Relaxed structures from a DFT study of a free-standing (101) film of 5 cation layers cut from tetragonal (P42/nmc) ZrO2; indexed on a 3.6 × 3.6 × 5.2 Å cell, with 4 × (O added as a peroxide) on each face per 45 Å² cell

They can include metastable forms, forms that only their symmetry keeps from distorting, and reference structures, such as a clean host or a free molecule. Many lattices were held, and may come from another functional. Learned potentials proposed many of the starting structures, and made any amorphous part.

A film (48 O and 20 Zr atoms), relaxed in r2SCAN+rVV10:
68
Lattice="7.1895 0 0 3.5947 6.3247 0 0 0 29.2" pbc="T T F"
O 2.373 4.138 7.008
O 2.896 0.056 7.101
O 6.85 1.222 7.095
O 3.971 6.273 7.169
O 4.341 0.111 7.322
O 8.536 3.564 7.879
Zr 1.527 1.378 8.168
O 5.569 3.661 8.181
O 3.473 2.365 8.289
Zr 3.644 4.591 8.586
Zr 7.108 4.987 8.581
Zr 5.457 1.594 8.736
O 9.206 5.871 9.368
O 3.342 1.455 9.459
O 7.369 1.99 9.528
O 5.196 5.9 9.486
O 3.393 4.078 10.524
O 7.188 4.514 10.612
O 5.388 1.72 10.924
O 1.775 1.558 11.516
Zr 9.036 5.624 11.47
Zr 7.214 2.604 11.592
Zr 5.477 5.772 11.625
Zr 3.584 2.43 11.728
O 3.73 0.206 12.2
O 10.737 6.31 12.226
O 5.382 3.832 12.451
O 8.907 3.871 12.527
O 7.142 2.303 13.661
O 3.601 2.358 13.743
O 5.448 5.996 13.954
O 8.957 5.926 14.155
Zr 5.384 3.649 14.524
Zr 7.192 0.437 14.584
Zr 8.988 3.695 14.618
Zr 3.606 0.483 14.677
O 3.628 4.531 15.048
O 7.136 4.461 15.248
O 1.846 1.828 15.541
O 5.387 1.775 15.459
O 7.27 0.261 16.675
O 3.607 0.3 16.75
O 5.259 3.926 17.003
O 9.036 4.145 16.976
Zr 5.406 1.702 17.474
Zr 1.776 1.529 17.61
Zr 7.107 4.685 17.576
O 7.214 2.573 17.686
Zr 3.549 4.833 17.732
O 3.602 2.412 18.278
O 5.396 5.944 18.59
O 5.594 0.052 18.677
O 1.621 2.144 19.674
O 5.647 2.675 19.744
O 7.386 4.555 19.716
O 3.379 4.586 19.834
Zr 3.533 2.538 20.466
Zr 5.475 5.468 20.621
Zr 8.938 5.864 20.615
O 5.518 1.764 20.913
O 3.419 0.471 21.019
Zr 7.462 2.753 21.035
O 0.457 0.567 21.328
O 4.649 4.019 21.881
O 8.613 4.183 22.033
O 2.14 2.909 22.108
O 6.092 4.075 22.101
O 10.21 6.316 22.192

A film (48 O and 20 Zr atoms), relaxed in r2SCAN+rVV10:
68
Lattice="7.1895 0 0 3.5947 6.3247 0 0 0 29.2" pbc="T T F"
O 4.815 4.146 7.014
O 4.29 0.068 7.111
O 7.525 1.237 7.109
O 10.403 6.287 7.177
O 2.846 0.119 7.335
O 5.833 3.579 7.901
Zr 5.657 1.388 8.181
O 8.807 3.673 8.187
O 3.71 2.374 8.299
Zr 3.546 4.602 8.591
Zr 7.275 5 8.593
Zr 1.73 1.605 8.748
O 5.163 5.887 9.377
O 3.847 1.467 9.471
O 7.004 2.011 9.541
O 9.183 5.911 9.497
O 3.807 4.083 10.526
O 7.191 4.542 10.629
O 1.8 1.73 10.928
O 5.401 1.568 11.541
Zr 5.327 5.633 11.479
Zr 7.159 2.619 11.592
Zr 3.593 2.454 11.739
Zr 8.885 5.775 11.653
O 3.436 0.224 12.246
O 3.626 6.32 12.215
O 9.009 3.836 12.462
O 5.472 3.877 12.531
O 7.289 2.305 13.647
O 3.598 2.396 13.769
O 8.925 5.971 13.952
O 5.363 5.912 14.158
Zr 3.539 0.473 14.624
Zr 7.147 0.475 14.59
Zr 8.942 3.619 14.573
Zr 5.336 3.681 14.625
O 3.52 4.519 15.205
O 7.179 4.474 15.202
O 1.813 1.773 15.493
O 5.445 1.77 15.468
O 3.641 0.324 16.671
O 7.217 0.335 16.681
O 5.346 3.897 16.915
O 8.948 3.867 16.965
Zr 7.147 4.739 17.541
Zr 3.54 4.752 17.533
Zr 1.728 1.579 17.568
Zr 5.335 1.563 17.554
O 3.541 2.49 18.154
O 7.114 2.507 18.157
O 5.467 5.976 18.375
O 9.046 5.973 18.374
O 3.631 4.665 19.685
O 7.229 4.662 19.691
O 1.698 1.696 19.832
O 5.301 1.687 19.838
Zr 3.51 2.671 20.465
Zr 7.099 2.674 20.474
Zr 5.384 5.816 20.474
Zr 8.979 5.813 20.479
O 3.698 0.574 21.204
O 7.297 0.575 21.211
O 5.218 3.811 21.301
O 8.815 3.809 21.307
O 6.537 6.051 22.117
O 10.13 6.055 22.122
O 2.505 3.041 22.18
O 6.091 3.049 22.186

A film (48 O and 20 Zr atoms), relaxed in r2SCAN+rVV10:
68
Lattice="7.1895 0 0 3.5947 6.3247 0 0 0 29.2" pbc="T T F"
O 0.702 1.091 7.014
O 4.305 1.1 7.021
O 4.743 4.415 7.084
O 8.335 4.41 7.079
O 3.425 0.332 7.894
O 7.017 0.33 7.899
O 5.498 3.566 7.997
O 9.098 3.565 7.989
Zr 1.708 1.467 8.727
Zr 5.309 1.469 8.736
Zr 3.588 4.65 8.727
Zr 7.183 4.653 8.722
O 3.497 2.444 9.369
O 7.1 2.453 9.363
O 5.433 5.803 9.51
O 9.025 5.799 9.516
O 3.672 4.488 10.826
O 7.25 4.491 10.827
O 1.724 1.632 11.044
O 5.34 1.649 11.048
Zr 3.526 2.561 11.634
Zr 7.134 2.576 11.647
Zr 5.352 5.725 11.66
Zr 8.934 5.713 11.669
O 3.558 0.272 12.237
O 7.145 0.242 12.287
O 5.44 3.815 12.53
O 9.016 3.804 12.52
O 3.612 2.366 13.709
O 7.244 2.368 13.733
O 8.914 5.944 13.996
O 5.384 5.989 14
Zr 3.552 0.52 14.628
Zr 7.135 0.458 14.576
Zr 5.339 3.666 14.578
Zr 8.947 3.663 14.611
O 3.567 4.551 15.044
O 7.13 4.491 15.249
O 5.397 1.742 15.432
O 1.898 1.832 15.554
O 3.619 0.301 16.739
O 7.271 0.261 16.67
O 5.236 3.914 16.956
O 9.02 4.14 16.987
Zr 5.393 1.682 17.462
Zr 7.091 4.687 17.549
Zr 1.769 1.519 17.61
O 7.2 2.569 17.66
Zr 3.532 4.83 17.721
O 3.599 2.407 18.273
O 5.395 5.922 18.572
O 5.604 0.052 18.674
O 1.614 2.128 19.661
O 5.647 2.668 19.73
O 7.386 4.55 19.704
O 3.371 4.576 19.824
Zr 3.529 2.531 20.454
Zr 5.476 5.46 20.608
Zr 8.937 5.857 20.609
O 5.511 1.76 20.902
O 3.415 0.463 21.011
Zr 7.456 2.748 21.02
O 0.446 0.558 21.307
O 4.645 4.015 21.867
O 8.608 4.174 22.024
O 2.135 2.9 22.092
O 6.089 4.068 22.09
O 10.207 6.312 22.186

A film (48 O and 20 Zr atoms), relaxed in r2SCAN+rVV10:
68
Lattice="7.1895 0 0 3.5947 6.3247 0 0 0 29.2" pbc="T T F"
O 7.374 0.796 6.98
O 7.849 6.109 6.992
O 6.405 6.221 7.243
O 8.263 3.228 7.41
O 10.352 5.858 7.403
O 3.549 2.315 7.49
O 5.646 3.431 8.042
Zr 5.542 1.197 8.093
Zr 1.657 1.432 8.54
Zr 7.132 4.765 8.537
O 8.962 3.62 8.649
Zr 3.898 4.249 8.571
O 3.724 2 8.938
O 5.25 5.751 9.336
O 7.02 1.64 9.423
O 8.552 6.084 9.532
O 3.481 4.247 10.525
O 6.944 4.279 10.634
O 1.889 1.631 10.819
O 5.234 1.698 11.322
Zr 7.177 2.391 11.484
Zr 5.343 5.644 11.495
Zr 8.894 5.757 11.507
Zr 3.497 2.544 11.785
O 7.156 0.178 11.937
O 3.482 0.125 12.263
O 8.884 3.808 12.436
O 5.012 3.969 12.594
O 6.951 2.306 13.557
O 3.366 2.349 13.815
O 9.005 5.968 13.931
O 5.257 6.159 14.018
Zr 3.576 0.39 14.532
Zr 8.946 3.749 14.547
Zr 5.328 3.64 14.573
Zr 7.117 0.582 14.686
O 7.094 4.559 14.88
O 3.566 4.551 15.246
O 5.262 1.756 15.5
O 1.354 2.023 15.603
O 3.195 0.241 16.569
O 7.03 0.376 16.821
O 5.451 3.977 16.925
O 8.833 4.347 16.876
Zr 1.733 1.581 17.548
Zr 3.583 4.716 17.489
Zr 5.381 1.765 17.591
O 3.468 2.572 17.61
Zr 7.115 4.918 17.705
O 7.241 2.615 18.272
O 5.239 6.068 18.627
O 4.955 0.049 18.667
O 3.026 4.392 19.516
O 5.198 2.593 19.6
O 7.014 4.75 19.879
O 1.935 2.017 19.952
Zr 7.08 2.714 20.437
O 7.003 0.518 20.52
Zr 8.889 5.49 20.537
Zr 1.944 0.03 20.669
Zr 3.693 2.916 20.909
O 3.993 0.776 21.165
O 4.906 4.547 21.631
O 7.471 1.034 21.825
O 8.247 4.031 21.882
O 5.583 3.307 22.019
O 2.485 4.277 22.14
O 3.041 1.15 22.22

A film (48 O and 20 Zr atoms), relaxed in r2SCAN+rVV10:
68
Lattice="7.1895 0 0 3.5947 6.3247 0 0 0 29.3" pbc="T T F"
O 6.937 0.887 7.026
O 6.509 6.256 6.989
O 4.363 0.061 7.19
O 6.002 3.202 7.293
O 4.045 5.984 7.418
O 8.794 3.586 7.718
Zr 1.601 1.411 8.035
Zr 7.293 4.804 8.387
O 3.508 2.157 8.516
O 5.426 3.808 8.497
Zr 5.482 1.512 8.594
Zr 3.327 4.291 8.631
O 9.073 5.801 9.303
O 7.402 1.909 9.43
O 5.874 6.3 9.502
O 4.69 5.549 9.937
O 3.028 3.909 10.553
O 7.216 4.414 10.594
O 5.272 1.71 10.782
Zr 7.18 2.553 11.527
Zr 9.007 5.541 11.45
O 1.788 1.581 11.553
Zr 3.616 2.422 11.842
Zr 5.512 5.817 11.815
O 10.68 6.24 12.245
O 3.818 0.227 12.364
O 5.235 3.83 12.466
O 8.783 3.88 12.661
O 6.842 2.176 13.558
O 3.518 2.38 13.88
O 5.418 6.079 13.982
O 9.051 5.902 14.353
Zr 5.44 3.571 14.58
Zr 3.68 0.414 14.685
Zr 7.216 0.522 14.702
Zr 9.083 3.767 14.708
O 7.156 4.467 15.02
O 3.743 4.539 15.324
O 5.356 1.779 15.614
O 1.507 1.915 15.595
O 3.304 0.196 16.672
O 7.138 0.346 16.88
O 8.953 4.238 16.961
O 5.545 3.941 17.094
Zr 1.83 1.559 17.605
Zr 3.699 4.701 17.587
Zr 5.492 1.733 17.687
O 3.57 2.524 17.706
Zr 7.227 4.86 17.793
O 7.356 2.57 18.363
O 5.351 6.069 18.715
O 8.689 6.303 18.731
O 3.162 4.356 19.608
O 5.312 2.529 19.703
O 7.122 4.707 19.956
O 2.04 1.998 20.069
Zr 7.192 2.673 20.538
O 7.114 0.479 20.62
Zr 9.003 5.446 20.616
Zr 5.648 6.323 20.759
Zr 3.809 2.874 21.006
O 4.106 0.732 21.243
O 5.017 4.509 21.721
O 7.579 0.993 21.926
O 8.345 4.006 21.975
O 5.697 3.273 22.117
O 2.586 4.238 22.223
O 3.163 1.093 22.311
